{"compound": "Cl6NaTl5", "space_group": "No. 12", "method": "r2SCAN+SOC", "valence spin splitting [meV]": 0.00, "valence spin splitting coefficient α [eV Å]": 0.00, "conduction spin splitting [meV]": 0.00, "conduction spin splitting coefficient α [eV Å]": 0.00}
{"compound": "Cl7InK2Sn2", "space_group": "No. 44", "method": "HSE06", "computed band gap [eV]": 2.84}
{"compound": "Bi2CuFeO6", "space_group": "No. 146", "method": "r2SCAN+U shifted to the HSE06 gap", "refractive index at 589 nm (across c)": 3.26, "refractive index at 589 nm (along c)": 3.30}
{"compound": "KHC4O4Cl2", "space_group": "No. 1", "method": "HSE06", "computed band gap [eV]": 4.43}